Simulation summary

At the optB88-vdW//rev-vdW-DF2 level, Ni(CH2CHCH2)2 adsorbed on the Si-terminated NiSi2(111) surface precovered with 15.6 Si atoms/nm² (1.15 nm² of surface per periodic cell) (remark: the same calculation in rev-vdW-DF2 missed its lab check on clean surfaces) shows an adsorption energy (negative values indicate binding) of -2.09 eV and a shift in adsorption energy vs. the clean surface (positive if weaker) of 0.90 eV.